First-principles data

Compound & Case & Functional & Remark & Total electron impact ionisation cross-section at 12 eV [Å²] & Total electron impact ionisation cross-section at 15 eV [Å²] & Total electron impact ionisation cross-section at 20 eV [Å²] & Total electron impact ionisation cross-section at 30 eV [Å²] & Total electron impact ionisation cross-section at 50 eV [Å²] & Total electron impact ionisation cross-section at 70 eV [Å²] \\
\hline
gaseous AlCl2(OMe) & name: dichloro(methoxo)aluminium & binary-encounter-Bethe (BEB) theory on G0W0 levels//ωB97X-D3(BJ) & not checked against measurements & 0.0582 & 1.49 & 4.75 & 9.30 & 13.0 & 13.7 \\